Compound, Symmetry, System, Theory, Remark, Result
Al6Re, Cmcm, "Re on Al's site, the 8f Al site", DFT-r2SCAN, -, relaxation volume (224-site supercell) -3.0 Å³; distance from the defect atom to the nearest Al atom 2.46 Å; displacement of the Re defect atom from the center of its site 0.11 Å
splitting of Al(CH3)3Br* into Al(CH3)2Br* and CH3* on the Al3Ta(110) surface with aluminum as the outermost layer, -, -, r²SCAN+rVV10//rev-vdW-DF2, this method puts whole depositions too far uphill, reaction energy (each species adsorbed separately) -0.73 eV
C, Fd-3m, "O on C's site next to a vacancy of C, charge +2, atom: O with 3 C at 1.55 to 1.56 Å, part of the defect", r²SCAN ΔSCF, such values missed their lab check, core-level O 1s binding-energy shift (relative to interstitial O at charge 0) 3.87 eV; initial-state part of the O 1s shift (relative to interstitial O at charge 0) 5.32 eV; final-state (screening) part of the O 1s shift (relative to interstitial O at charge 0) -1.45 eV
the gas-phase dissociative ionization e⁻ + SiMe(OEt)2 → Si(OEt)2⁺ + CH3 + 2 e⁻, -, -, ωB97M-V//ωB97X-D3(BJ), not checked against measurements, thermochemical threshold energy at 0 K 9.94 eV